Crystal; Method; Remark; Result
amorphous Al51Zr34Ti15 oxide; r²SCAN+rVV10; a learned potential made the glass; "gravimetric density 4.180 g cm⁻³; Young's modulus 136 GPa; mean number of nearest neighbours around a cation 5.38; average bond length 1.962 Å; per-atom formation energy -3.38 eV atom⁻¹"
non-crystalline Al–Ca–Zr–Si–O–N (27.8 at.% Al, 7.5 at.% Ca, 5.3 at.% Zr, 3.5 at.% Si, 33.5 at.% O and 22.3 at.% N); r²SCAN with HSE06's shift; a learned potential made the glass; "calculated E_g (Tauc) 4.18 eV; refractive index (633 nm) 1.947"
amorphous Si43N31H26 at 1.986 g/cm³; r²SCAN; a learned potential made the glass; static k value 7.14
a-Zr-La-Hf-O (cation ratio Zr:La:Hf = 61:24:15); r²SCAN; a learned potential made the glass; static k value 24.3